Boltzmann transport with scattering in proportion to the density of states (r2SCAN's bands fitted to HSE06's, with spin-orbit coupling) gives K2Pd (I4/mmm) a Seebeck coefficient α (no doping, 600 K, 1/τ ∝ DOS) of -9 μV K⁻¹, a thermopower at 600 K for electron doping of 10²⁰ cm⁻³ in the DOS scattering model of -11 μV K⁻¹ and a thermopower at p = 10²⁰ cm⁻³ and T = 600 K with a scattering rate proportional to the density of states of -7 μV K⁻¹.

Boltzmann transport with scattering in proportion to the density of states (r2SCAN's bands fitted to HSE06's, with spin-orbit coupling) predicts that ScInSe₂ (#166) (temperature: 600, bands: hse06) has a Seebeck coefficient α (no doping, 600 K, 1/τ ∝ DOS) of 438 μV K⁻¹.

Boltzmann transport with scattering in proportion to the density of states (r2SCAN's bands fitted to HSE06's, with spin-orbit coupling) gives BiSb₃Te₆ (#166) (temperature: 600, bands: hse06) a Seebeck coefficient α (no doping, 600 K, 1/τ ∝ DOS) of -105 μV K⁻¹.

Boltzmann transport with scattering in proportion to the density of states (r2SCAN's bands fitted to HSE06's, with spin-orbit coupling) gives AgGe₂SbTe₄ (#166) (temperature: 600, bands: hse06) a Seebeck coefficient α (no doping, 600 K, 1/τ ∝ DOS) of -78 μV K⁻¹.